Computed values

orthorhombic Al5Ag6Ti (space group Cmmm) by r²SCAN => cell parameter a 4.062 Å, b-axis length 12.26 Å, c 7.928 Å, D_calc 6.981 g/cm3, mean nearest-neighbour distance 2.790 Å, minimum first-shell distance around Al 2.742 Å